fluorinated monoclinic HfO2(-111), with 18.3 F per nm², ligand transfer F* + SiFCl3 → Cl* + SiF2Cl2, which hands Cl to a top Hf atom (originally bonded to 5 F and 3 O), 1.31 nm² cell | rev-vdW-DF2//r2SCAN+rVV10 (remark: not checked against measurements; other bonds change too; the product has a lower form; the starting site has a lower form; the surface is metastable, as it has a lower form) | reaction energy from the separated reactants to the separated products 0.76 eV | desorption energy (E_des) of the gas-phase product 0.65 eV
Al(CH3)2/Al3Sc(111) (Al/Sc termination, acac precoverage 2.5 × 10¹⁴ cm⁻²), 2.03 nm² cell, acac: acetylacetonate | rev-vdW-DF2 | net Bader charge of the adsorbate 0.79 e | adsorption-induced work function change 0.18 eV | highest harmonic wavenumber of the adsorbate 2997 cm^-1
adsorbed HI on Ru(0001) with preadsorbed CO at 9.8 per nm², slab area 1.02 × 10⁻¹⁴ cm² per cell | rev-vdW-DF2 | net Bader charge of the adsorbate 0.34 e | adsorption-induced work function change -0.54 eV | highest harmonic wavenumber of the adsorbate 1858 cm^-1
Ge(100)-(2×1), with one Cl on each dimer atom, one impact of a neutral 25 eV Ar atom, incident along the normal, aimed at a point 0.1 Å from the highest Ge atom, on a line that passes 0.70 Å from Cl 2.0 Å above the top and 0.10 Å from Ge at the top, slab at 0 K, depths below the host's highest atom, negative above it | r2SCAN molecular dynamics (remark: one trajectory, not a mean) | depth of the projectile at t = 1.2 fs -5.65 Å | depth of the projectile at t = 7.1 fs -5.00 Å | depth of the projectile at t = 13 fs -4.35 Å | depth of the projectile at t = 19.3 fs -3.71 Å | depth of the projectile at t = 25.5 fs -3.22 Å | depth of the projectile at t = 29.5 fs -3.02 Å
the reaction AlI3* → AlI2* + I* on Al-terminated γ-TiAl(110) precovered with 17.5 Al per nm², 1.37 nm² cell | harmonic transition-state theory on rev-vdW-DF2 (remark: this method missed its lab check on clean surfaces' barriers; may be too fast, as any rise to the separated fragments isn't counted) | log10 of the forward rate constant in s⁻¹ at 200 °C 10.6 | log10 of the forward rate constant in s⁻¹ at 300 °C 10.9 | log10 of the forward rate constant in s⁻¹ at 400 °C 11.2 | log10 of the reactive uptake coefficient per gas-surface collision at T = 300 °C 0.0
cleavage of CHNH* into CNH* + H* on a D0₂₃ ZrAl3(110) slab terminated by Al | harmonic transition-state theory on optB88-vdW//rev-vdW-DF2 (remark: the same calculation in rev-vdW-DF2 missed its lab check on barriers; a much lower path may exist) | log10 of the forward rate constant in s⁻¹ at 200 °C -0.2 | log10 of the forward rate constant in s⁻¹ at 300 °C 2.2 | log10 of the forward rate constant in s⁻¹ at 400 °C 3.9 | 300 °C reverse rate constant per site at unit coverages, log10(k/s⁻¹) 7.4
the gas-phase dissociation Nb(NtBu)Cl → Nb(NtBu) + Cl | CCSD(T)//ωB97X-D3(BJ) (remark: not checked against measurements; some of this molecule's thresholds have a large triples correction) | bond dissociation energy (BDE) at 0 K 4.74 eV
reaction MoHCp(CO)3* → MoHCp(CO)2* + CO* on Mo(110) precovered with 1.7 (Cp) per nm², slab area 1.75 × 10⁻¹⁴ cm² per cell | r2SCAN+rVV10//rev-vdW-DF2 (remark: the same calculation in rev-vdW-DF2 missed its lab check on clean surfaces' barriers; an earlier saddle may be higher) | transition-state energy referenced to the vapour-phase reactant -6.16 eV
amorphous Ru30W45C25, melt-quenched | r2SCAN on PBEsol geometries (remark: a learned potential made the glass) | electronic density of states at the Fermi energy 0.55 states/(eV atom)
surface reaction SiBr2N(CH3)2_ads → N(CH3)2_ads + SiBr2_ads on Mo5Si3(110), Si termination | RPBE//rev-vdW-DF2 | activation energy from the adsorbed reactant 0.33 eV
the reaction SiH2I2* → SiHI2* + H* on Si-terminated C54-TiSi2(111) precovered with 5.9 I per nm², 1.36 nm² cell | harmonic transition-state theory on optB88-vdW//rev-vdW-DF2 (remark: the same calculation in rev-vdW-DF2 missed its lab check on clean surfaces' barriers; the layer has a lower arrangement that the search missed; the surface itself rearranges; only an estimate, as no saddle converged) | log10 of the forward rate constant in s⁻¹ at 200 °C -2.4 | log10 of the forward rate constant in s⁻¹ at 300 °C 0.1 | log10 of the forward rate constant in s⁻¹ at 400 °C 1.9 | log10(sr) at 300 °C, with sr the reactive sticking coefficient without blocking by the layer -11.3
Hf (P63/mmc), dissolved Ir | DFT (r2SCAN) (remark: this method missed its lab check on differences between solutes) | equilibrium activation enthalpy of vacancy-assisted diffusion, with its most stable site as the zero of energy 3.31 eV
amorphous In-Ga-Zn oxide (In:Ga:Zn = 2:3:1), O atom (bonded to 1 In and 2 Ga; 3.10 Å from the defect) at an O vacancy with one H 2.1 Å away (charge -1; as H on metal; the missing O was bonded to 1 In and 2 Ga; the metals nearest to the vacant site are Ga at 1.6 Å, Ga at 1.6 Å, In at 2.3 Å, Ga at 3.5 Å and Ga at 3.8 Å) | LAK on r2SCAN geometries (remark: such values missed their lab check; a learned potential made the glass; metals trap two of the electrons, and in HSE06 such forms are almost never as stable as charge +1) | oxygen-17 quadrupolar coupling C_Q 5.40 MHz
aqueous-phase reaction between H2O2 and Sn(OH)3(NHSnF3) forming SnF3(OOH) and Sn(OH)3(NH2), purely implicit solvation in pure water, undissociated molecules at 1 M | LC-ωPBE-D3(BJ)/SMD//B3LYP-D4 (remark: checked against only a few measurements) | reaction free energy at 25 °C 32.7 kJ/mol
gaseous W(CO)3, name: tricarbonyltungsten | r2SCAN-D4//ωB97X-D3(BJ) | adiabatic electron affinity 1.90 eV
gaseous Mn(SiH3)Cp | ωB97M-V//ωB97X-D3(BJ) | multiplicity of the most stable spin state 6
(101)-oriented alpha-cristobalite SiO2 with 4.9 Q3 Si-OH surface sites per nm², band of the antisymmetric N-C stretch of CH3 bonded to N (mixed with the rock of CH3 bonded to N; the lower in wavenumber of 2 such; one mode per cell) at the reacting site after the step O-H* + HfCp(NMe2)3 → O-Hf(NMe2)3* + CpH, computational cell 1.6 nm² in area | DFT (PBEsol) (remark: not checked against measurements; the product may have lower forms; rough, from few k-points) | IR band intensity per simulation cell (sum over both field directions parallel to the surface) 12 km/mol
rhombohedral LaAlO3 (R-3c), Pt on La's site | DFT (r2SCAN) (remark: the spin is unsure) | no. of unpaired electrons for defect charge +3 0.0 | no. of unpaired electrons for defect charge +1 0.0 | no. of unpaired electrons for defect charge 0 1 | no. of unpaired electrons for defect charge -1 0.0 | no. of unpaired electrons for defect charge -2 1 | no. of unpaired electrons for defect charge -3 0.0
4H-SiC (P63mc), S on C's site, 4H polytype, charge +1, spin 1/2, on the hexagonal site of C, about Cs symmetry, nucleus: Si with 4 C at 1.87 to 1.89 Å, 3.12 Å from the atom with the most spin, mean of 2 alike | DD-PBE0 on HSE06 geometries (remark: rough, as it's sensitive to the k-mesh; the isotropic part lacks core polarization) | ²⁹Si isotropic hf coupling (Axx + Ayy + Azz)/3 -20.8 MHz | ²⁹Si anisotropic hyperfine parameter b (with A∥ = a + 2b) -1.39 MHz
C (Fd-3m), Ge on C's site next to S on C's site, charge -1, spin 1/2, about Cs symmetry, nucleus: Ge with 3 C at 1.77 to 1.78 Å and 1 S at 1.98 Å, part of the defect, 2.71 Å from the atom with the most spin | r2SCAN on HSE06 geometries (remark: the isotropic part lacks core polarization) | ⁷³Ge Fermi contact hyperfine interaction -15.7 MHz | anisotropic ⁷³Ge hyperfine coupling constant b (A∥ = a + 2b) -0.35 MHz
gas-phase reaction Ta(CH3O)3(OH)2 + H2O → Ta(CH3O)2(OH)3 + CH3OH | transition-state theory with Eckart tunneling on PBE0-D3(BJ)//ωB97X-D3(BJ) (remark: the same calculation in ωB97M-V missed its lab check on rates; overstated, as the saddle lies below the reactants) | log₁₀ of the second-order rate constant (cm³ molecule⁻¹ s⁻¹) in the infinite-pressure limit at 100 °C -13.3 | log₁₀ of the second-order rate constant (cm³ molecule⁻¹ s⁻¹) in the infinite-pressure limit at 200 °C -13.5 | log₁₀ of the second-order rate constant (cm³ molecule⁻¹ s⁻¹) in the infinite-pressure limit at 300 °C -13.6 | log₁₀ of the second-order rate constant (cm³ molecule⁻¹ s⁻¹) in the infinite-pressure limit at 400 °C -13.6
a 5-atom Ta cluster on bare CoSi2(111), ending in a Si-Co-Si trilayer, lowest form found, unreacted with the surface | r2SCAN+rVV10 (remark: this method missed its lab check; a larger cell may hold a lower, longer shape; rests on an intact structure that is metastable against reacting with the surface) | ΔE of fission into supported clusters of size 3 and 2 0.05 eV
surface-fluorinated rutile-type SnO2(110) with an areal F density of 9.3 nm⁻², reaction Sn(tfac)2* + 2 F* → Sn vacancy + SnF2(tfac)2(g) (tfac = trifluoroacetylacetonate) at a top Sn atom (originally bonded to 5 O and 1 F), periodic surface cell, 1.29 nm² in area | rev-vdW-DF2//r2SCAN+rVV10 (remark: not checked against measurements; a state may be metastable; sensitive to the slab's thickness) | energy change on desorption of the etch product 1.97 eV
bare Rh(111), band of the torsion of CH3 bonded to two Rh (one mode per cell) at the reacting site after the step AlMe3 → AlMe2* + Me*, 1.0 nm² cell | DFT (PBEsol) (remark: such values missed their lab check in r2SCAN+rVV10; the product may have lower forms) | ω_harm 289 cm^-1
polar o-Hf0.75Zr0.25O2 with 6.25% of the cations replaced by Ga and 1.56% of the O sites left vacant as compensation, 0 GPa, one Hf23Zr7Ga2O63 quasirandom supercell, lowest of the unconstrained ferroelectric switching paths found, 32 formula units | DFT (LDA) (remark: not checked against measurements; the saddle is unconfirmed) | polarization reversal barrier 25.3 meV per formula unit
argon segregated at the Mo(110)∥TiN(001) coincidence interface, Γ = 1/0.84 atoms/nm², 12:10 interface supercell, twisted by 26.2°, TiN lattice strained -1.9% and -4.1% | RPBE (remark: the same calculation in r2SCAN missed its lab check; an idealized interface, with no sites tried inside the TiN; the fracture surfaces are metastable) | Rice-Wang change in work of separation per solute atom, solute on the Mo fracture surface (negative if embrittling) -5.09 eV
gaseous Se(NEtMe)2, name: bis(ethylmethylamido)selenium | CCSD(T)//ωB97X-D3(BJ) (remark: not checked against measurements; the ion is at best metastable) | AIE 7.18 eV
amorphous Ga-Zn mixed oxide with a molar Ga-to-Zn ratio of 1:1, Ga atom (neighbours O at 1.86, 1.86, 1.88 and 2.04 Å; H at 1.77 Å; nearest metal Ga at 2.79 Å; 1.77 Å from the defect) at an O vacancy holding two H (charge +2; as one H on metal and a hydroxyl; the missing O was bonded to 2 Ga and 1 Zn; nearest metals Ga at 1.7 Å, Ga at 1.9 Å, Zn at 2.3 Å, Zn at 2.7 Å and Ga at 3.4 Å) | DFT (r2SCAN) (remark: not checked against measurements; a learned potential made the glass; without the cell's charged background, about 0.2 eV higher per unit of positive charge; with the core hole its sign may differ) | initial-state gallium 1s core-electron binding energy minus its mean value in the film without defects 0.56 eV | Ga 1s binding energy shift in the initial-state approximation, relative to the same atom without the defect 0.44 eV
a shorted capacitor of polar (Pca21) Hf0.5Zr0.5O2 (001) between Ti-ended TiN(111) electrodes, 8 cation planes thick, ordered alloy, rock-salt TiN strained to fit the film, abrupt single-domain model, polarization counted from cubic fluorite, with Sc in place of all the outermost cations and 1/2 O removed for each outermost cation at its top interface, polarized toward the top interface | spin-polarized r2SCAN+rVV10 on geometries relaxed without spin (remark: the same calculation in HSE06 missed its lab check; electrons in the film probably pin an interface's barrier; the film became distorted at an interface) | electron injection barrier at the electrode from which the polarization points away 0.79 eV | Φn (P pointing toward the interface) 0.39 eV | hole barrier height for polarization directed away from the interface 3.81 eV | hole injection barrier at the electrode to which the polarization points 4.21 eV
vacant O site near the interface of orthorhombic-phase HfO2(100) on amorphous Al2O3, 0.0 Å into the amorphous Al2O3 from interface 1, total charge +1, reaction: H in the O vacancy → the vacancy + H on a nearby anion | hybrid DFT (HSE06) (remark: one path at one site in one model; not checked against measurements) | ΔE‡ (forward) 2.69 eV
gaseous Co(CO)2(NO)(CNMe), name: dicarbonyl(methyl isocyanide)(nitrosyl)cobalt | binary-encounter-Bethe (BEB) theory on Hartree-Fock orbitals with an ωB97M-V threshold (remark: not checked against measurements; its ionization threshold is unsure; spin-contaminated) | ⟨σ_ion v⟩ for Maxwellian electrons at kT_e = 2 eV 5.4e-16 m³/s | ⟨σ_ion v⟩ for Maxwellian electrons at kT_e = 3 eV 3e-15 m³/s
a-InGaZnO (In:Ga:Zn = 2:1:3), O atom (of a hydroxyl; neighbours Zn at 2.01 Å (which has 5 O), Zn at 2.01 Å (4 O), Zn at 2.02 Å (4 O); H at 0.971 Å; 0.97 Å from the defect) at interstitial H (charge +1; as a hydroxyl; nearest metals Zn at 2.2 Å, Zn at 2.4 Å, Zn at 2.4 Å, Zn at 2.5 Å and Zn at 3.2 Å) | HSE06 on r2SCAN geometries (remark: such values missed their lab check; a learned potential made the glass; includes a lasting rearrangement of the glass) | oxygen-17 quadrupolar coupling C_Q -5.46 MHz | EFG asymmetry parameter η 0.24